Simulation summary

## Ba3Nb2O18P4 (space group P-1, no. 2)
DFT-r2SCAN results
phonon free energy at 50 K: 83 meV atom⁻¹
phonon free energy at 100 K: 81 meV atom⁻¹
phonon free energy at 200 K: 70 meV atom⁻¹
phonon free energy at 298 K: 52 meV atom⁻¹
phonon free energy at 600 K: -35 meV atom⁻¹
phonon free energy at 1000 K: -202 meV atom⁻¹